First-principles data

HCHO* on Ru(0001)
functional: rev-vdW-DF2
ΔE_ZPE upon adsorption: 0.07 eV
total net Bader charge summed over the adsorbate atoms: -0.59 e
work function shift on adsorption at 1 adsorbate per 1.02 nm²: -0.17 eV
maximum harmonic vibrational wavenumber of the adsorbate: 2971 1/cm

Rh(CH2CHCH2)(CO)2 adsorbed on Rh(211)
functional: rev-vdW-DF2
ΔE_ZPE upon adsorption: -0.06 eV
total net Bader charge summed over the adsorbate atoms: -0.36 e
work function shift on adsorption at 1 adsorbate per 1.07 nm²: -0.06 eV
maximum harmonic vibrational wavenumber of the adsorbate: 3072 1/cm

N2* on Ni(111)
functional: rev-vdW-DF2
ΔE_ZPE upon adsorption: 0.05 eV
total net Bader charge summed over the adsorbate atoms: -0.19 e
work function shift on adsorption at 1 adsorbate per 0.85 nm²: -0.03 eV
maximum harmonic vibrational wavenumber of the adsorbate: 2171 1/cm

AlH(N(CH3)2)2 adsorbed on Al-terminated RuAl(100)
functional: rev-vdW-DF2
ΔE_ZPE upon adsorption: 0.07 eV
total net Bader charge summed over the adsorbate atoms: -0.53 e
work function shift on adsorption at 1 adsorbate per 1.07 nm²: -0.63 eV
maximum harmonic vibrational wavenumber of the adsorbate: 3009 1/cm

cyclo[CH2CH2CH2CH2CH2] ring on Al-terminated CuAl2(001) (θ phase)
functional: rev-vdW-DF2
ΔE_ZPE upon adsorption: -0.01 eV
total net Bader charge summed over the adsorbate atoms: -0.09 e
work function shift on adsorption at 1 adsorbate per 1.46 nm²: -0.18 eV
maximum harmonic vibrational wavenumber of the adsorbate: 2992 1/cm

SiF2I2 adspecies on the Si-terminated (011) surface of IrSi (cell axes b < a < c)
functional: rev-vdW-DF2
ΔE_ZPE upon adsorption: 0.01 eV
total net Bader charge summed over the adsorbate atoms: 0.06 e
work function shift on adsorption at 1 adsorbate per 1.57 nm²: -0.08 eV
maximum harmonic vibrational wavenumber of the adsorbate: 912 1/cm

SiH2Cl2 adsorbed on Cu(111)
functional: rev-vdW-DF2
ΔE_ZPE upon adsorption: -0.05 eV
total net Bader charge summed over the adsorbate atoms: -0.18 e
work function shift on adsorption at 1 adsorbate per 0.9 nm²: 0.14 eV
maximum harmonic vibrational wavenumber of the adsorbate: 1411 1/cm

AlFI2(ads) on NiAl(110) with Al/Ni termination
functional: rev-vdW-DF2
remark: a bond is so stretched that an adsorbate may be little more than its pieces; some starts fell apart, so it may be short-lived
ΔE_ZPE upon adsorption: 0.01 eV
total net Bader charge summed over the adsorbate atoms: -0.21 e
work function shift on adsorption at 1 adsorbate per 0.94 nm²: 0.06 eV
maximum harmonic vibrational wavenumber of the adsorbate: 538 1/cm

SiCl3OH* on Si-terminated t-MoSi2(112)
functional: rev-vdW-DF2
ΔE_ZPE upon adsorption: 0.01 eV
total net Bader charge summed over the adsorbate atoms: -0.08 e
work function shift on adsorption at 1 adsorbate per 1.24 nm²: 0.26 eV
maximum harmonic vibrational wavenumber of the adsorbate: 3402 1/cm

Cl* on Si-terminated TaSi2(10-12) (* = surface-bound atom)
functional: rev-vdW-DF2
ΔE_ZPE upon adsorption: 0.03 eV
total net Bader charge summed over the adsorbate atoms: -0.70 e
work function shift on adsorption at 1 adsorbate per 1.53 nm²: -0.08 eV
maximum harmonic vibrational wavenumber of the adsorbate: 262 1/cm

MoI3* on Mo(110)
functional: rev-vdW-DF2
remark: a bond is so stretched that an adsorbate may be little more than its pieces; some starts fell apart, so it may be short-lived
ΔE_ZPE upon adsorption: 0.02 eV
total net Bader charge summed over the adsorbate atoms: -1.03 e
work function shift on adsorption at 1 adsorbate per 1.12 nm²: -0.76 eV
maximum harmonic vibrational wavenumber of the adsorbate: 201 1/cm

SiH3OC(CH3)(CHC(CH3)(O)) adsorbed on Ni/Si-terminated NiSi(111)
functional: rev-vdW-DF2
remark: a lower, chelated state may have been missed
ΔE_ZPE upon adsorption: -0.01 eV
total net Bader charge summed over the adsorbate atoms: -1.47 e
work function shift on adsorption at 1 adsorbate per 1.16 nm²: -0.92 eV
maximum harmonic vibrational wavenumber of the adsorbate: 3051 1/cm

AlHBr2* on W(110)
functional: rev-vdW-DF2
remark: some starts fell apart, so it may be short-lived
ΔE_ZPE upon adsorption: 0.03 eV
total net Bader charge summed over the adsorbate atoms: -0.17 e
work function shift on adsorption at 1 adsorbate per 1.14 nm²: -0.08 eV
maximum harmonic vibrational wavenumber of the adsorbate: 1510 1/cm

cyclo[CH2CH2CH2CH2CHCH] adsorbate on CsCl-type RuSi(110), Ru/Si-terminated
functional: rev-vdW-DF2
ΔE_ZPE upon adsorption: 0.01 eV
total net Bader charge summed over the adsorbate atoms: -0.06 e
work function shift on adsorption at 1 adsorbate per 0.97 nm²: -0.88 eV
maximum harmonic vibrational wavenumber of the adsorbate: 3030 1/cm

SiCl3OC(CH3)(CHC(CH3)(O)) adsorbed on Si-terminated NiSi2(111)
functional: rev-vdW-DF2
remark: a lower, chelated state may have been missed
ΔE_ZPE upon adsorption: -0.01 eV
total net Bader charge summed over the adsorbate atoms: -1.34 e
work function shift on adsorption at 1 adsorbate per 1.54 nm²: -0.08 eV
maximum harmonic vibrational wavenumber of the adsorbate: 3072 1/cm

CO(ads) on CoAl(110) with Al/Co termination
functional: rev-vdW-DF2
ΔE_ZPE upon adsorption: 0.08 eV
total net Bader charge summed over the adsorbate atoms: -0.33 e
work function shift on adsorption at 1 adsorbate per 0.91 nm²: 0.23 eV
maximum harmonic vibrational wavenumber of the adsorbate: 1956 1/cm

H2O(ads) on IrAl(110) with Al/Ir termination
functional: rev-vdW-DF2
ΔE_ZPE upon adsorption: 0.08 eV
total net Bader charge summed over the adsorbate atoms: -0.08 e
work function shift on adsorption at 1 adsorbate per 1.02 nm²: -0.63 eV
maximum harmonic vibrational wavenumber of the adsorbate: 3593 1/cm

CH2CCHC(CH2)OH on (010)-oriented ScSi with a mixed Sc/Si terminating layer (crystal axes chosen so that c < a < b)
functional: rev-vdW-DF2
ΔE_ZPE upon adsorption: -0.03 eV
total net Bader charge summed over the adsorbate atoms: -1.36 e
work function shift on adsorption at 1 adsorbate per 1.16 nm²: 0.42 eV
maximum harmonic vibrational wavenumber of the adsorbate: 3326 1/cm

SiHI3 adsorbed on Si-terminated C54-TiSi2(111)
functional: rev-vdW-DF2
remark: some starts fell apart, so it may be short-lived
ΔE_ZPE upon adsorption: 0.01 eV
total net Bader charge summed over the adsorbate atoms: -0.02 e
work function shift on adsorption at 1 adsorbate per 1.36 nm²: -0.42 eV
maximum harmonic vibrational wavenumber of the adsorbate: 2155 1/cm

HCOOH* on Co(0001)
functional: rev-vdW-DF2
ΔE_ZPE upon adsorption: 0.01 eV
total net Bader charge summed over the adsorbate atoms: -0.08 e
work function shift on adsorption at 1 adsorbate per 0.85 nm²: -0.74 eV
maximum harmonic vibrational wavenumber of the adsorbate: 3001 1/cm

CO2 adsorbed on Al-terminated γ-TiAl(110)
functional: rev-vdW-DF2
ΔE_ZPE upon adsorption: -0.02 eV
total net Bader charge summed over the adsorbate atoms: -2.17 e
work function shift on adsorption at 1 adsorbate per 1.37 nm²: 0.17 eV
maximum harmonic vibrational wavenumber of the adsorbate: 1114 1/cm

Co(acac)2 adsorbed on Si-terminated CoSi2(111), acac: acetylacetonate
functional: rev-vdW-DF2
ΔE_ZPE upon adsorption: -0.03 eV
total net Bader charge summed over the adsorbate atoms: -1.51 e
work function shift on adsorption at 1 adsorbate per 1.49 nm²: -1.28 eV
maximum harmonic vibrational wavenumber of the adsorbate: 3049 1/cm

cyclo[CH(SiI3)CHCHCHCH] adsorbed on Ni-terminated δ-Ni2Si(100) (axes b < a < c)
functional: rev-vdW-DF2
ΔE_ZPE upon adsorption: -0.01 eV
total net Bader charge summed over the adsorbate atoms: -0.25 e
work function shift on adsorption at 1 adsorbate per 1.05 nm²: -0.78 eV
maximum harmonic vibrational wavenumber of the adsorbate: 3102 1/cm

CH3CCH adsorbed on the (110) facet of Mo5Si3 with Si as the terminating layer
functional: rev-vdW-DF2
ΔE_ZPE upon adsorption: 0.09 eV
total net Bader charge summed over the adsorbate atoms: -1.49 e
work function shift on adsorption at 1 adsorbate per 1.01 nm²: -0.50 eV
maximum harmonic vibrational wavenumber of the adsorbate: 3019 1/cm